First-principles data

With r²SCAN+rVV10, we obtain for the band of the Si-H stretch of SiH3 bonded to Si (3 modes per cell) at the reacting site after the step SiH4(g) → SiH3* + H* (at two bonded surface atoms (bare Si and bare Si)) on otherwise H-covered Si(110) (1.3 nm² cell) (remark: the product may have lower forms) a harmonic wavenumber of the lowest mode in the band of 2192 cm-1, an upper end of the band's harmonic frequency range of 2235 cm-1, a harmonic frequency ω seen with the IR field perpendicular to the surface plane of 2193 cm-1 and a harmonic frequency ω as probed by a surface-parallel IR field of 2222 cm-1.